Computed values

- pristine MgO (100) facet, surface Mg atom (bonded to 5 O, and to F of the adsorbate; level with the adsorbate-free surface's top heavy atom; one of 2 alike) beside intact adsorbed BF3, coverage 0.71 per nm²: PBEsol ΔSCF on r2SCAN+rVV10 geometries (remark: its lab check passed, but had no case like this; its calibration, in a metal, may not carry over) core-level Mg 2p3/2 binding energy (from the vacuum level of the adsorbate-free surface, calibrated to one measured line) 53.82 eV